| Crystal | Space group | System | Theory | Result |
|---|---|---|---|---|
| YCoAl₅ | P4/mmm | +2% uniaxial strain parallel to [100] | PBEsol+DMFT | theoretical band gap 0.00 eV |
| NaTlAg₂Te₂ | P-3m1 | - | r²SCAN | volume 28.4 Å³/atom |
| CoAgSn2 | P-3m1 | - | r²SCAN | density of states within about 0.2 eV of the Fermi level 0.611 states/eV per atom; mean Fermi velocity 5.654 10⁵ m/s; Drude plasma energy (mean over directions) 5.636 eV; Drude plasma energy (in the basal plane) 6.593 eV; Drude plasma energy (along c) 2.888 eV; resistivity times mean free path, ρλ (mean over directions) 10.44 10⁻¹⁶ Ω m² |
| TaSTe | F-43m | - | PET-OMAD-S (machine-learned potential) | lowest optical phonon at the zone centre (negative if imaginary) 59.04 cm⁻¹ |